Simulation summary

reaction NbCl5(NH3)(g) + e⁻ → NbCl5⁻(g) + NH3(g) by ωB97M-V//ωB97X-D3(BJ) (remark: not checked against measurements) -> thermochemical threshold at 0 K -2.32 eV
the gas-phase dissociative ionization e⁻ + MoCpBr → MoBr⁺ + Cp + 2 e⁻ by CCSD(T)//ωB97X-D3(BJ) (remark: not checked against measurements) -> thermochemical threshold at 0 K 12.09 eV
appearance of F⁺ from gaseous TaF4(OH) under electron impact (co-products: TaF3(OH) + 2 e⁻) by r2SCAN-D4//ωB97X-D3(BJ) (remark: not checked against measurements) -> thermochemical threshold at 0 K 23.64 eV
gas-phase ion-pair formation e⁻ + SnMe3(SiMe3) → SnMe2(SiMe3)⁺ + CH3⁻ + e⁻ by ωB97M-V//ωB97X-D3(BJ) (remark: not checked against measurements) -> thermochemical threshold at 0 K 8.78 eV
gas-phase dissociative electron attachment e⁻ + Hf(NH2)(NMe2) → Hf(NH2) + NMe2⁻ by ωB97M-V//ωB97X-D3(BJ) (remark: not checked against measurements) -> thermochemical threshold at 0 K 3.41 eV
gas-phase dissociative electron attachment e⁻ + Ti(C5Me5)(OMe) → Ti(C5Me5) + OCH3⁻ by B2GP-PLYP-D3(BJ)//ωB97X-D3(BJ) (remark: not checked against measurements; a ground state's spin is unsure) -> thermochemical threshold at 0 K 3.60 eV
the gas-phase dissociative ionization e⁻ + RuOF3 → RuF3 + O⁺ + 2 e⁻ by r2SCAN-D4//ωB97X-D3(BJ) (remark: not checked against measurements) -> thermochemical threshold at 0 K 18.14 eV
gas-phase ion-pair dissociation e⁻ + CF3OCF=CF2 → CF2OCFCF2⁺ + F⁻ + e⁻, parent molecule: perfluoro(methyl vinyl ether) by r2SCAN-D4//ωB97X-D3(BJ) (remark: not checked against measurements) -> thermochemical threshold at 0 K 9.96 eV
gas-phase electron-impact dissociative ionization Si(CF3)Cl2 + e⁻ → CF3⁺ + SiCl2 + 2e⁻ by r2SCAN-D4//ωB97X-D3(BJ) (remark: not checked against measurements) -> thermochemical threshold at 0 K 10.93 eV
gas-phase electron-impact dissociative ionization W(CO)(NO) + e⁻ → NO⁺ + W(CO) + 2e⁻ by ωB97M-V//ωB97X-D3(BJ) (remark: not checked against measurements; a ground state's spin is unsure) -> thermochemical threshold at 0 K 12.48 eV
appearance of Cl⁺ from gaseous PCl5 under electron impact (co-products: PCl4 + 2 e⁻) by r2SCAN-D4//ωB97X-D3(BJ) (remark: not checked against measurements) -> thermochemical threshold at 0 K 15.24 eV
gas-phase dissociative electron attachment e⁻ + Ga(CH2Ph)Cl2 → GaCl2 + CH2Ph⁻ by r2SCAN-D4//ωB97X-D3(BJ) (remark: not checked against measurements) -> thermochemical threshold at 0 K 1.61 eV
gas-phase DEA reaction InF2(NH2) + e⁻ → InF(NH2) + F⁻ by PBE0-D3(BJ)//ωB97X-D3(BJ) (remark: not checked against measurements) -> thermochemical threshold at 0 K 1.23 eV
the gas-phase dissociative ionization e⁻ + MoCl → Mo⁺ + Cl + 2 e⁻ by CCSD(T)//ωB97X-D3(BJ) (remark: not checked against measurements) -> thermochemical threshold at 0 K 10.81 eV
gas-phase electron-impact dissociative ionization e + AlH3 → AlH2⁺ + H + 2e by B2GP-PLYP-D3(BJ)//ωB97X-D3(BJ) (remark: not checked against measurements) -> thermochemical threshold at 0 K 10.57 eV
gas-phase EI fragmentation pathway RuCl(CO) + e⁻ → [RuCl]⁺ + CO + 2e⁻ by PBE0-D3(BJ)//ωB97X-D3(BJ) (remark: not checked against measurements; a ground state's spin is unsure) -> thermochemical threshold at 0 K 10.17 eV
gas-phase EI fragmentation pathway WO2(NH2) + e⁻ → [WO2]⁺ + NH2 + 2e⁻ by CCSD(T)//ωB97X-D3(BJ) (remark: not checked against measurements) -> thermochemical threshold at 0 K 13.23 eV
gas-phase electron-impact dissociative ionization e + GeH2 → GeH⁺ + H + 2e by ωB97M-V//ωB97X-D3(BJ) (remark: not checked against measurements) -> thermochemical threshold at 0 K 10.58 eV
the gas-phase dissociative ionization e⁻ + Ti(OiPr)2 → Ti(OiPr) + OiPr⁺ (rearranged) + 2 e⁻ by PBE0-D3(BJ)//ωB97X-D3(BJ) (remark: not checked against measurements; a ground state's spin is unsure) -> thermochemical threshold at 0 K 10.50 eV
gas-phase ion-pair process e⁻ + ReO2(OH) → ReO2⁺ + OH⁻ + e⁻ by PBE0-D3(BJ)//ωB97X-D3(BJ) (remark: not checked against measurements; a ground state's spin is unsure) -> thermochemical threshold at 0 K 12.77 eV
gas-phase EI fragmentation Be(OH) + e⁻ → [OH]⁺ + Be + 2e⁻ by ωB97M-V//ωB97X-D3(BJ) (remark: not checked against measurements) -> thermochemical threshold at 0 K 17.43 eV
gas-phase electron-impact dissociative ionization e + CrO2Cl → CrOCl⁺ + O + 2e by ωB97M-V//ωB97X-D3(BJ) (remark: not checked against measurements; unsure, as CCSD(T) disagrees; the double hybrid and the other functionals disagree; a ground state's spin is unsure) -> thermochemical threshold at 0 K 13.46 eV
gas-phase DEA reaction TaH2 + e⁻ → TaH + H⁻ by PBE0-D3(BJ)//ωB97X-D3(BJ) (remark: not checked against measurements; a ground state's spin is unsure) -> thermochemical threshold at 0 K 2.37 eV
appearance of Cl⁺ from gaseous MoCl6 under electron impact (co-products: MoCl5 + 2 e⁻) by ωB97M-V//ωB97X-D3(BJ) (remark: not checked against measurements; far from the other functionals) -> thermochemical threshold at 0 K 13.91 eV